Calculated properties

formula & method & result \\
\hline
orthorhombic V2B3(010) on a hexagonal MoTe2(0001) substrate & r2SCAN+rVV10 & d_min (film–substrate) 2.61 Å; potential step due to the interface dipole -0.17 eV \\
Pm-3m HoRh(100) on F-43m AlSb(110) & r2SCAN+rVV10 & d_min (film–substrate) 2.38 Å; potential step due to the interface dipole -0.43 eV \\
Fd-3m Si(111) on P-3m1 PtS2(0001) & r2SCAN+rVV10 & d_min (film–substrate) 2.23 Å \\
rhombohedral Ti8C5(0001) on a double perovskite Ca3WO6(001) substrate & r2SCAN+rVV10 & d_min (film–substrate) 1.94 Å; potential step due to the interface dipole 2.41 eV \\